{"formula": "MgCdZn₄O₆", "sg": "#143", "case": "+3% biaxial strain in the (0001) plane", "xc": "evGW@r²SCAN", "calculated energy band gap [eV]": 3.2}